At the HSE06-D3(BJ)//r2SCAN+rVV10 level, the reaction O-AlCl2* + OH → O-AlCl(OH)* + Cl (ligand's substitution by a radical; following O-H* + AlCl3 → O-AlCl2* + HCl; the grafted Al is bonded to one O and one OH of the surface) on α-cristobalite SiO2(101) slab with 4.9 single Si–OH groups per square nanometer of surface (1.63 nm² cell) shows a calculated gap of the thin slab with its surface states (before the step) of 7.32 eV, a highest occupied level of the slab (before the step, relative to vacuum) of -9.05 eV, a lowest unoccupied level of the slab (before the step, relative to vacuum) of -1.73 eV, a calculated gap of the thin slab with its surface states (at the transition state) of 3.23 eV, a calculated gap of the thin slab with its surface states (after the step, with any gaseous product gone) of 7.27 eV and a highest occupied level of the slab (after the step, with any gaseous product gone, relative to vacuum) of -8.77 eV.
At the HSE06-D3(BJ)//r2SCAN+rVV10 level, the reaction NH3(g) → NH2* + H* (dissociative adsorption) at facing atoms of two dimer rows (bare Si and bare Si) on clean Si(001)-2×1 (2.36 nm² cell) (remark: its k-points omit Γ, so the gap may be too wide; the path was followed in a higher electronic state) shows a calculated gap of the thin slab with its surface states (with the products adsorbed) of 0.92 eV.